Calculated properties

r²SCAN gives CaLaZn2Si2 [#164] a mean net atomic charge of Ca from Bader analysis of 1.42 e, a mean net atomic charge of La from Bader analysis of 1.47 e, a mean net atomic charge of Zn from Bader analysis of -0.33 e and a mean net atomic charge of Si from Bader analysis of -1.11 e.
r2SCAN+rVV10 predicts that C4H8O2S2 [#14] has a mean net atomic charge of C from Bader analysis of -0.16 e, a mean net atomic charge of H from Bader analysis of 0.10 e, a mean net atomic charge of O from Bader analysis of -1.34 e and a mean net atomic charge of S from Bader analysis of 1.26 e.
r²SCAN predicts that Ca2Ir3PtGe4 [#115] has a mean net atomic charge of Ca from Bader analysis of 1.44 e, a mean net atomic charge of Ir from Bader analysis of -1.15 e, a mean net atomic charge of Pt from Bader analysis of -0.84 e and a mean net atomic charge of Ge from Bader analysis of 0.35 e.
r²SCAN predicts that Na4TaN3 [#73] has a mean net atomic charge of Na from Bader analysis of 0.81 e, a mean net atomic charge of Ta from Bader analysis of 2.34 e and a mean net atomic charge of N from Bader analysis of -1.86 e.